First-principles data

## BiCdMgLi2Sb (Pmm2)
r2SCAN0 results
excess enthalpy over a mechanical mixture of P-4m2 Li2MgCdBi2 and P-4m2 Li2MgCdSb2: 2.139 meV per atom